diamond cubic Si in Fd-3m, Bi on Si's site next to interstitial F, charge 0, C3v symmetry, local vibrational mode: the only one, mainly a stretch of Si-F by PBEsol at r2SCAN's lattice -> harmonic wavenumber (64-site cell, one k-point) 539 cm-1
zirconium(III) nitride in No. 225, vacancy-mediated migration of Si, substitutional on the Zr site, paired with V_Zr by DFT-r2SCAN (remark: this method missed its lab check) -> activation energy of diffusion at a fixed vacancy concentration 3.28 eV
gaseous TaMe3, name: trimethyltantalum by r2SCAN-D4//ωB97X-D3(BJ) (remark: not checked against measurements; a ground state's spin is unsure) -> vertical ionization energy 6.32 eV, adiabatic ionization energy 6.05 eV, vertical electron affinity 0.06 eV, adiabatic electron affinity 0.20 eV, anion vertical detachment energy 0.43 eV
amorphous InGaZnO4 (cooled at 3 K/ps), Ga atom (bonded to 4 O; 3.39 Å from the defect) at an O vacancy (charge +2; the missing O was bonded to 2 In, 1 Ga and 1 Zn; nearest metals In at 2.4 Å, In at 2.5 Å, Zn at 2.5 Å, Ga at 2.9 Å and Ga at 3.4 Å) by LAK on r2SCAN geometries (remark: such values missed their lab check; a learned potential made the glass) -> quadrupole coupling C_Q of ⁷¹Ga 15.6 MHz
6-atom iridium nucleus on clean TiN(111) (Ti-terminated), minimum-energy configuration found, non-reacted with the surface by DFT-PBEsol (remark: the same calculation in r2SCAN+rVV10 missed its lab check; includes a change of the slab's own moment; a larger cell may hold a lower, longer shape; the program warned about an electronic state; the slab's magnetism may be an artefact) -> binding energy per atom against isolated adatoms (positive if bound) 0.05 eV, energy to detach one atom as an isolated adatom 0.01 eV
clean (0001) facet of Ru, reaction C4H7O2* → C4H7O* + O* at a full inhibitor layer of butanoic acid (bound by nPrCOOH → C4H7O2* + ½ H2; 6.3 per nm²), surface cell area 1.57 nm² by RPBE//r2SCAN+rVV10 (remark: r2SCAN+rVV10 missed its lab check on layers' densities and losses; the products may lie far above their lowest places) -> reaction energy (to the adsorbed products) 0.79 eV
acac overlayer on the mixed Al/Ir termination of IrAl(110), 1.79 nm² cell, acac: acetylacetonate by rev-vdW-DF2 (remark: not checked against measurements) -> mean formation energy per adsorbate (0.6 per nm², against CH4(g), H2O(g) and H2(g)) 3.84 eV, mean formation energy per adsorbate (1.1 per nm², against CH4(g), H2O(g) and H2(g)) 3.79 eV, mean formation energy per adsorbate (1.7 per nm², against CH4(g), H2O(g) and H2(g)) 3.89 eV, mean formation energy per adsorbate (2.2 per nm², against CH4(g), H2O(g) and H2(g)) 3.94 eV, mean formation energy per adsorbate (2.8 per nm², against CH4(g), H2O(g) and H2(g)) 4.03 eV, mean formation energy per adsorbate (3.4 per nm², against CH4(g), H2O(g) and H2(g)) 4.38 eV
monoclinic hafnium dioxide, Sn_Hf-v_O, charge +1, spin 1/2, on the O site with 3 Hf at a mean 2.08 Å, about C1 symmetry, nucleus: Sn with 6 O at 2.07 to 2.33 Å, part of the defect and with the most spin by r2SCAN on HSE06 geometries (remark: this charge is never the stable one; the isotropic part lacks core polarization) -> isotropic ¹¹⁹Sn hyperfine coupling a -12010 MHz, axial ¹¹⁹Sn hyperfine coupling b (A∥ = a + 2b) -172 MHz